DFT results

## AuHfNb₂ (space group #99)
r2SCAN results
mean Hf Bader volume: 15.5 Å3
mean Nb Bader volume: 17.8 Å3
mean Au Bader volume: 23.6 Å3

## C₉H₆CoN₈O₂ (space group #5)
r²SCAN+rVV10 results
mean Co Bader volume: 9.0 Å3
mean C Bader volume: 8.4 Å3
mean O Bader volume: 14.6 Å3
mean N Bader volume: 15.6 Å3
mean H Bader volume: 5.1 Å3

## CsYVCl6 (space group P312)
r²SCAN+U+rVV10 results
mean Cs Bader volume: 38.7 Å3
mean Y Bader volume: 13.9 Å3
mean V Bader volume: 11.4 Å3
mean Cl Bader volume: 33.0 Å3

## HoO₂PmTe (space group #11)
r2SCAN results
mean Pm Bader volume: 17.7 Å3
mean Ho Bader volume: 14.9 Å3
mean O Bader volume: 14.0 Å3
mean Te Bader volume: 44.7 Å3

## BaCs₂F₁₂Zn₃ (space group #166)
r2SCAN results
mean Cs Bader volume: 35.2 Å3
mean Ba Bader volume: 23.1 Å3
mean Zn Bader volume: 7.6 Å3
mean F Bader volume: 14.9 Å3

## Pd₂Sn₃Y₃ (space group #63)
r2SCAN results
mean Y Bader volume: 17.0 Å3
mean Pd Bader volume: 25.2 Å3
mean Sn Bader volume: 28.9 Å3

## HgI₂InRb (space group #12)
r²SCAN+rVV10 results
mean Rb Bader volume: 29.5 Å3
mean Hg Bader volume: 32.2 Å3
mean In Bader volume: 28.6 Å3
mean I Bader volume: 51.6 Å3

## Sr2Zn2Bi3 (space group Cmcm)
r²SCAN+rVV10 results
mean Sr Bader volume: 21.4 Å3
mean Zn Bader volume: 19.0 Å3
mean Bi Bader volume: 41.4 Å3

## In₃Ir₂Nb₃ (space group #189)
r2SCAN results
mean Nb Bader volume: 14.7 Å3
mean Ir Bader volume: 20.9 Å3
mean In Bader volume: 20.3 Å3

## Y3InAl3 (space group C2/m)
r2SCAN results
mean Y Bader volume: 18.7 Å3
mean In Bader volume: 32.2 Å3
mean Al Bader volume: 27.7 Å3

## SrY2Rh9 (space group R-3m)
r2SCAN results
mean Sr Bader volume: 16.2 Å3
mean Y Bader volume: 14.7 Å3
mean Rh Bader volume: 18.1 Å3

## ordered Cs₀.₇₅K₀.₂₅Se (space group #71)
r²SCAN+rVV10 results
mean Cs Bader volume: 40.9 Å3
mean K Bader volume: 22.8 Å3
mean Se Bader volume: 42.2 Å3

## C₈H₈Cl₂N₂ (space group #14)
r²SCAN+rVV10 results
mean C Bader volume: 9.5 Å3
mean H Bader volume: 5.5 Å3
mean N Bader volume: 13.8 Å3
mean Cl Bader volume: 33.9 Å3

## InRh₅Sc₂ (space group #55)
r2SCAN results
mean Sc Bader volume: 9.6 Å3
mean Rh Bader volume: 18.0 Å3
mean In Bader volume: 15.8 Å3

## Au₆CaSr₅ (space group #71)
r2SCAN results
mean Sr Bader volume: 19.3 Å3
mean Ca Bader volume: 14.5 Å3
mean Au Bader volume: 35.3 Å3

## BiCa₂O₆V (space group #36)
r2SCAN results
mean Ca Bader volume: 12.1 Å3
mean Bi Bader volume: 20.2 Å3
mean V Bader volume: 7.6 Å3
mean O Bader volume: 15.8 Å3

## K₃S₈Sc₃Zr (space group #166)
r2SCAN results
mean K Bader volume: 21.1 Å3
mean Sc Bader volume: 10.2 Å3
mean Zr Bader volume: 12.4 Å3
mean S Bader volume: 31.4 Å3

## K₂LiPaS₄ (space group #10)
r²SCAN+rVV10 results
mean K Bader volume: 20.7 Å3
mean Li Bader volume: 4.0 Å3
mean Pa Bader volume: 18.9 Å3
mean S Bader volume: 33.3 Å3

## Al₂GaSb₃ (space group #9)
r²SCAN+rVV10 results
mean Ga Bader volume: 20.5 Å3
mean Al Bader volume: 10.2 Å3
mean Sb Bader volume: 44.3 Å3

## CLa₄SbSn (space group #63)
r2SCAN results
mean La Bader volume: 25.5 Å3
mean Sn Bader volume: 50.0 Å3
mean C Bader volume: 17.8 Å3
mean Sb Bader volume: 49.2 Å3

## Ba₂Se₅Ti (space group #14)
r²SCAN+rVV10 results
mean Ba Bader volume: 26.5 Å3
mean Ti Bader volume: 10.6 Å3
mean Se Bader volume: 33.2 Å3

## C₁₅HF₁₁N₂O₂ (space group #36)
r²SCAN+rVV10 results
mean C Bader volume: 7.4 Å3
mean H Bader volume: 5.0 Å3
mean O Bader volume: 18.2 Å3
mean N Bader volume: 10.9 Å3
mean F Bader volume: 15.3 Å3

## CdGaSbTe (space group #160)
r²SCAN+rVV10 results
mean Cd Bader volume: 24.6 Å3
mean Ga Bader volume: 20.8 Å3
mean Sb Bader volume: 39.1 Å3
mean Te Bader volume: 40.7 Å3

## Sr2Ir2AlSi (space group P4mm)
r2SCAN results
mean Sr Bader volume: 23.1 Å3
mean Ir Bader volume: 25.8 Å3
mean Al Bader volume: 22.0 Å3
mean Si Bader volume: 22.6 Å3